At the MACE-MPA-0 (machine-learned potential) level, Mg2SbPO6 (No. 63) shows a volume of 13 Å³ per atom.